When a Sc4Os7Ge6(110) slab (Im-3m) is calculated with r²SCAN, the surface energy γ is 1.85 J m-2.

We ran r²SCAN on a Zr3Al2O(100) slab (P4_132) and found that its surface energy γ is 1.95 J m-2.

When a Sc5BS4(310) slab (I4/m) is calculated with r²SCAN, the surface energy γ is 0.85 J m-2.

When the (11-21) surface of ScPtIn (P-62m) is calculated with r²SCAN, the surface energy γ is 1.24 J m-2.